First-principles data

a single Cl adatom on the Cu(111) surface was studied in DFT (PBEsol) (remark: not checked against measurements), where its adsorption energy from the free atom (negative if bound) equals -3.520 eV.